Simulation summary

formula, space group, system, theory, remark, result
Hf₂KN₃, P3̄m1, -, vdW-DF-cx, -, formation enthalpy -1.61 eV/atom
Ga₃SSe, P2/m, -, PBEsol, -, D(E) averaged from about 0.2 eV below to about 0.2 eV above E_F 0.272 states/eV per atom; VRH shear modulus G 33.81 GPa; modulus of elasticity (Hill average) 82.38 GPa; Poisson's ratio (Voigt–Reuss–Hill average) 0.218; longitudinal acoustic velocity (polycrystalline average) 4.147 km/s; transverse sound velocity v_t of the polycrystalline aggregate 2.490 km/s
B1 CaTe, -, "+4.5% biaxial strain in the (110) plane, other dimensions held", MACE-MPA-0+D3(BJ) (machine-learned potential), -, E(ε) − E(0) 34.24 meV atom⁻¹; mean biaxial stress (tension positive) 3.512 GPa
ordered PbS₀.₂Se₀.₈, I4/mmm, -, LDA, doubtful: the gap is so narrow that the bands may be inverted, reciprocal of the direction-averaged inverse hole effective mass 0.113 m_e